film of MgSc2S4(110) (Fd-3m) on Ta3N5(001) (Cmcm) by r2SCAN+rVV10 -> work per unit area to separate the interface into two free surfaces 0.93 J/m^2, minimum interfacial distance 2.19 Å, interfacial dipole shift 0.56 eV
I41/amd HfSiO4(101) on Im-3m W(110) by r2SCAN+rVV10 (remark: an idealized interface; this method failed its lab check) -> reciprocal of the relaxed-ion interface capacitance per unit area -0.3 m²/F, extra SiO₂-equivalent thickness with electronic and lattice screening -0.1 Å
WS2(0001) (P63/mmc)/As2Te3(201) (C2/m) heterointerface by r2SCAN+rVV10 with HSE06 band edges -> valence band offset (WS2 relative to As2Te3) -0.35 eV, conduction band offset (WS2 relative to As2Te3) 0.49 eV
VFeSb(110) (F-43m)/ZrO2(110) (Pca21) heterointerface by r2SCAN+rVV10 with HSE06 band edges -> valence band offset (VFeSb relative to ZrO2) 3.38 eV, conduction band offset (VFeSb relative to ZrO2) -0.68 eV
F-43m CdS(110) on I-42d CuGaTe2(110) by HSE06 (remark: this method missed its lab check) -> conduction band offset (CdS relative to CuGaTe2) -0.81 eV
Lu0.6Y0.4O1.29N0.14 deposited on 4H-SiC by r2SCAN (remark: a learned potential made the glass) -> density of the dielectric 7.503 g/cc, high-frequency dielectric constant of the insulator 3.956
CaO(001) (rock salt structure) covered by Cu(111) by r2SCAN+rVV10 with HSE06 band edges -> electron injection barrier 2.82 eV
film of HfIr3(100) (Pm-3m) on LaMg2(100) (Fd-3m) by r2SCAN+rVV10 -> work per unit area to separate the interface into two free surfaces 4.10 J/m^2, minimum interfacial distance 2.58 Å, V_CPD 2.17 eV
film of ScPt3(100) (Pm-3m) on PdAs2(100) (Pa-3) by r2SCAN+rVV10 -> work per unit area to separate the interface into two free surfaces 2.66 J/m^2, minimum interfacial distance 2.36 Å, V_CPD -0.52 eV
BaS(100) (Fm-3m)/Ba2ZrO4(001) (I4/mmm) heterointerface by r2SCAN+rVV10 with HSE06 band edges -> valence band offset (BaS relative to Ba2ZrO4) 0.51 eV, conduction band offset (BaS relative to Ba2ZrO4) -1.03 eV
Mg2Er deposited on AlGaN2(000-1) by r2SCAN with HSE06 band edges (remark: this method failed its lab check; 4f levels left out) -> electron injection barrier 1.99 eV, hole injection barrier 2.19 eV
Y3Au2 deposited on AlP(001) by r2SCAN with HSE06 band edges (remark: this method failed its lab check) -> electron injection barrier 0.09 eV, hole injection barrier 2.16 eV